DFT results

Formula & Case & Method & Remark & ⟨d_bond⟩ in cation layer 7 from the P+ face [angstrom] & ⟨d_bond⟩ in cation layer 8 from the P+ face [angstrom] \\
\hline
freestanding (101)-oriented ZrO2 thin film 8 cation layers thick, cut from the ferroelectric orthorhombic Pca2_1 phase & polar direction c, strained +3% along both in-plane directions, compensating ions added per 39 Å² cell: 1 OH⁻ on the positive side, 1 H⁺ on the negative side & r2SCAN+rVV10 & not checked against measurements & 2.157 & 2.076 \\
freestanding (101)-oriented HfO2 thin film 8 cation layers thick, cut from the ferroelectric orthorhombic Pca2_1 phase & polar axis ∥ c, adsorbate-free & r2SCAN+rVV10 & not checked against measurements; it may have no barrier to the lower form; only metastable & 2.101 & 2.063 \\